## hexagonal Pd$_{3}$In (P6$_{3}$/mmc, hexagonal), neutral Pd vacancy, 24-atom simulation cell, Pd-rich chemical potentials
hybrid DFT (HSE06) results
remark: doubtful: it includes the strain energy of another functional's geometry
formation energy: 1.24 eV

## Ca$_{3}$Mg$_{3}$In$_{2}$Ga, (10-10)-oriented slab, ≈14-Å-thick layer with the outermost Ca substituted by Ba, indices in the ordered crystal's lattice basis
GAM results
remark: doubtful
density of states within about 0.2 eV of the Fermi level: 0.626 states/eV per atom

## monoclinic PtAg$_{2}$(100) surface (P2/m, monoclinic), film thickness 6.9 Å
hybrid DFT (HSE06) results
calculated band gap: 0.00 eV

## monoclinic PtSiS$_{3}$ (C2/m, monoclinic)
sX-LDA results
median energy of the optical transitions: 6.749 eV

## monoclinic Cd$_{2}$HgSeTe$_{2}$ (Cm, monoclinic), Cl-for-Se substitution, substitution level 1/6
DFT (r2SCAN) results
calculated widest gap near the Fermi level: 0.479 eV
calculated gap between filled and empty levels: 0.000 eV

## CrTi2NbN4 (R3m), neutral N vacancy (next to 6 Ti), 32-atom cell
r²SCAN+rVV10 results
density of states within about 0.4 eV of the Fermi level: 0.373 states/eV per atom
spin polarisation near the Fermi level: 5.94 %
largest spin moment on one atom: 2.479 μB

## orthorhombic AuSn$_{4}$Sb$_{3}$(110) surface (Pmn2$_{1}$, orthorhombic), film thickness 12.0 Å
rMS-RPBEl results
ionization energy: 4.33 eV

## rhombohedral LaGe$_{3}$ (R-3m, rhombohedral)
DFT (PBEsol) results
bulk modulus: 75 GPa

## cubic NbMo (Fd-3m, cubic)
DFT (PBEsol) results
elastic constant C44: 66.84 GPa
Poisson's ratio (Hill average): 0.334
longitudinal speed of sound in a polycrystal: 6.026 km/s
transverse speed of sound in a polycrystal: 3.011 km/s
elastic Debye temperature: 397.0 K
measured: Nb0.5Mo0.5 (alloy, bcc, Im-3m): Debye temperature 380 K (calorimetric)

## orthorhombic MoPt$_{2}$(110) surface (Immm, orthorhombic), film thickness 13.5 Å
v2-sregTM results
work function: 5.24 eV

## rhombohedral WSiC$_{2}$(11-20) surface (R3m, rhombohedral), film thickness 9.3 Å
DFT (r2SCAN) results
density of states within about 0.2 eV of the Fermi level: 0.364 states/eV per atom

## Mo3ReSe8 (Imm2), P substituting for Se (site 4 of 4), 1 in 16
rVV10 results
density of states within about 0.4 eV of the Fermi level: 0.237 states/eV per atom

## K2SnSeTe (P21/m)
PET-OMAD-S (machine-learned potential) results
elastic Debye temperature: 161.5 K

## Na2LiCa6N3Te3 (C2/m)
DFT (PBEsol) results
remark: doubtful: it relaxed to a cell whose proportions differ from the given one's by over 8%
formation energy: -1.07 eV/atom

## monoclinic Hf$_{5}$Ta$_{2}$C$_{7}$ (C2/m, monoclinic), N-for-C substitution (site 4 of 4), substitution level 1/21
hybrid DFT (HSE06) results
substitution energy: -1.78 eV

## WRuNi2 (P4/mmm), Pt substituting for Ru, 1 in 8
r²SCAN+rVV10+SOC results
density of states within about 0.4 eV of the Fermi level: 0.753 states/eV per atom

## trigonal ordered Ge$_{0.75}$Si$_{0.25}$ (P3m1, trigonal), As-for-Si substitution (site 1 of 4), substitution level 1/12
rVV10 results
remark: doubtful: it includes the strain energy of another functional's geometry
substitution energy: 0.43 eV

## monoclinic CsAuSe$_{3}$(001) surface (C2/c, monoclinic), film thickness 10.6 Å
DFT (LDA) results
remark: doubtful: it includes the strain energy of another functional's geometry
surface energy: 0.23 J/m2

## orthorhombic Ta$_{2}$MoVS$_{8}$ (Pmm2, orthorhombic), Cl-for-S substitution (next to 2 Ta and 1 V), 12.5% Cl substitution
HSE06+D3(BJ) results
remark: doubtful: the cell isn't fully relaxed
density of states within about 0.4 eV of the Fermi level: 0.249 states/eV per atom
spin polarisation near the Fermi level: -13.51 %
net spin moment of the cell: 1.02 μB
largest spin moment on one atom: 1.071 μB

## CdIn2GeAs4 (I-42m), (100) surface, 15.1 Å film
HSEsol results
calculated band gap: 0.00 eV

## RhCo5Ni2 (Pmmn), (100) surface, 8.1 Å film
DFT (r2SCAN) results
remark: doubtful: it includes the strain energy of another functional's geometry
surface energy: 2.20 J/m2

## monoclinic Ca$_{2}$RhF$_{8}$(001) surface (C2/m, monoclinic), film thickness 8.5 Å
hybrid DFT (HSE06) results
ionization energy: 7.79 eV

## MgHf2C (P63/mmc)
TM results
density of states within about 0.4 eV of the Fermi level: 0.637 states/eV per atom

## tetragonal tantalum arsenide (I4$_{1}$md, tetragonal), Nb-for-As substitution, substitution level 1/18
DFT (r2SCAN) results
substitution energy: 4.02 eV